Within HSE, Na₂CeAs₂ (space group P3̄m1) is found to have a theoretical electronic band gap of 1.17 eV. NiAlCrO4 (space group P4122) was studied in r2SCAN+U, quasi-harmonic to first order, where its average linear thermal expansion coefficient at 300 K (r2SCAN+U) equals 4.8 ×10⁻⁶ K⁻¹, its r²SCAN+U average coefficient of linear thermal expansion between 300 and 1000 K equals 6.5 ×10⁻⁶ K⁻¹, its average Grüneisen parameter at 300 K (r2SCAN+U) equals 1.05 and its isochoric thermal pressure coefficient γV at 300 K from r2SCAN with a Hubbard U correction equals 3.12 MPa/K. CsPaSe₃ (space group Cmcm) was studied in r2SCAN+rVV10, where its density ρ equals 5.99 g/cm3, its decomposition energy ΔEd (compound minus competing phases) equals 20 meV/atom and its cohesive energy per atom equals 4.77 eV per atom. Sr2VO3Cl (space group Pmmn) was studied in r2SCAN+U+rVV10, where its density ρ equals 4.69 g/cm3. Within r2SCAN+U, CaCoMnO₅ (space group P1̄) (element: Li) is found to have an average Li intercalation voltage of 3.57 V and a specific capacity Q at full Li insertion of 56 mAh/g. Within r²SCAN, ZrMnAs (space group Pnma) is found to have a maximum on-site magnetic moment of 3.19 μ_B, a saturation magnetisation μ_0M_s of 0.00 T, an absolute spin polarisation at the Fermi level of 0.0 % and an energy by which FM order is favored over the best competing order of -28 meV per magnetic atom. CdInCl3 (space group Pm-3m) was studied in r2SCAN+rVV10, where its magnetic moment equals 0.00 μ_B/atom. TbCuGe (space group P6₃mc) was studied in r²SCAN, where its average volume per atom equals 19.1 Å3/atom.